Computed values

PBEsol+DMFT gives karelianite (V2O3) a largest lasting moment of a d shell in the paramagnet of 1.620 μB, a largest instantaneous moment of a d shell of 2.059 μB and a mass enhancement of the quasiparticles of 4.841. PBEsol+DMFT gives Ti3Co2Cu (space group P4/mmm) (-1.5% biaxial strain in the (001) plane) a largest lasting moment of a d shell in the paramagnet of 0.423 μB, a largest instantaneous moment of a d shell of 1.657 μB and a mass enhancement of the quasiparticles of 1.482. PBEsol+DMFT predicts that Cr5Mn (space group Cmmm) has a largest lasting moment of a d shell in the paramagnet of 1.545 μB, a largest instantaneous moment of a d shell of 2.556 μB and a mass enhancement of the quasiparticles of 1.945. PBEsol+DMFT predicts that MnSeF (space group P3m1, #156) (+0.75% shear strain between [11-20] and [1-100]) has a largest lasting moment of a d shell in the paramagnet of 4.513 μB and a largest instantaneous moment of a d shell of 4.577 μB. PBEsol+DMFT gives CaRu3SnGe (space group P-6m2) a largest lasting moment of a d shell in the paramagnet of 0.363 μB, a largest instantaneous moment of a d shell of 1.508 μB and a mass enhancement of the quasiparticles of 1.466. PBEsol+DMFT gives Ti2N2O (space group Cmc21, #36) a largest lasting moment of a d shell in the paramagnet of 0.051 μB and a largest instantaneous moment of a d shell of 1.326 μB. PBEsol+DMFT predicts that HfNb2N3 (space group P-6m2, #187) has a largest lasting moment of a d shell in the paramagnet of 0.053 μB, a largest instantaneous moment of a d shell of 1.575 μB and a mass enhancement of the quasiparticles of 1.031. PBEsol+DMFT predicts that NbMo (space group Cmmm, #65) has a largest lasting moment of a d shell in the paramagnet of 0.058 μB, a largest instantaneous moment of a d shell of 1.760 μB and a mass enhancement of the quasiparticles of 1.094.